Simulation summary

LDA run on orthorhombic V3BC [Cmcm, #63] finished: electronic DOS in a window of about ±0.4 eV centered on the Fermi energy = 0.471 states/eV per atom
r2SCAN run on CaCuBi [Pnma], (010) surface, 9.2 Å film finished: electron affinity (EA) = 3.24 eV